First-principles data

Q: What does LDA give for a (010)-oriented ZnNiS4 surface (P21/c, monoclinic) (11.4 Å film)?
A: The surface energy σ is 0.6 J/m^2.

Task: estimate the MACE-MPA-0 (machine-learned potential) result for a (001)-oriented FeB-type NiY surface (10.8 Å film).
Answer: surface energy σ 1.2 J/m^2

Q: What does LDA give for the (11-20) surface of CdZrCSe (P3m1) (6.0 Å film) (remark: doubtful: it includes the strain energy of another functional's geometry)?
A: The surface energy σ is 0.7 J/m^2.

Q: What does MACE-MPA-0 (machine-learned potential) give for a (100)-oriented Fe2SrO3 surface (Cmmm, orthorhombic) (3.8 Å film)?
A: The surface energy σ is 0.8 J/m^2.

Q: What does GGA-PBE give for a (010)-oriented GeSi2N4 surface (P21/m, monoclinic) (4.5 Å film)?
A: The surface energy σ is 2.5 J/m^2.

Task: estimate the GGA-PBE result for a (100)-oriented Ta2O5 surface (Cmmm, orthorhombic) (9.7 Å film).
Answer: surface energy σ 0.7 J/m^2

Q: What does LDA give for the (001) facet of karrooite (Ti2MgO5) (Cmcm, orthorhombic) (15.2 Å film) (remark: doubtful: it includes the strain energy of another functional's geometry)?
A: The surface energy σ is 1.6 J/m^2.

Task: estimate the PBE+D3 result for the (110) surface of zinc-blende AlAs (F-43m) (16.1 Å film) (remark: doubtful: it includes the strain energy of another functional's geometry).
Answer: surface energy σ 0.9 J/m^2

Q: What does GGA-PBEsol give for the (110) surface of β1-NiZn (P4/mmm) (5.7 Å film)?
A: The surface energy σ is 1.9 J/m^2.

Q: What does PET-OMAD-S (machine-learned potential) give for a (100)-oriented In3As2Sb surface (Imm2, orthorhombic) (6.7 Å film)?
A: The surface energy σ is 0.5 J/m^2.

Task: estimate the r²SCAN result for a (11-20)-oriented NbZrN2 surface (P-6m2, hexagonal) (7.7 Å film).
Answer: surface energy σ 2.5 J/m^2

Q: What does EAM (force field) give for a (001)-oriented CuAl2 surface (P2/m, monoclinic) (6.5 Å film)?
A: The surface energy σ is 1.3 J/m^2.

Q: What does rSCAN give for a (110)-oriented KCl surface (6.6 Å film) (remark: doubtful: it includes the strain energy of another functional's geometry)?
A: The surface energy σ is 0.3 J/m^2.
Experimentally, KCl (Fm-3m) has a mean surface energy of 0.11 J/m² (298 K).

Task: estimate the r²SCAN result for a (11-20)-oriented ordered Mg0.5Zn0.5O surface (P3m1, trigonal) (6.5 Å film) (remark: doubtful: it includes the strain energy of another functional's geometry).
Answer: surface energy σ 1.3 J/m^2

Task: estimate the PBE+D3(BJ) result for a (110)-oriented thortveitite-type In2Si2O7 surface (15.4 Å film).
Answer: surface energy σ 1.0 J/m^2

Q: What does GGA-PBE give for a (001)-oriented NiNaSe2 surface (C2/c, monoclinic) (7.3 Å film) (remark: doubtful: it includes the strain energy of another functional's geometry)?
A: The surface energy σ is 0.4 J/m^2.